Formula; Space group; Case; Functional; Result
HfTiGe4; Amm2, orthorhombic; +2.4% biaxial strain in the (001) plane; DFT (r2SCAN); lowest optical phonon at the zone centre (negative if imaginary) 85.58 cm⁻¹
Sn2AsTe; R-3m, rhombohedral; -; DFT (LDA); volume 26.3 Å³/atom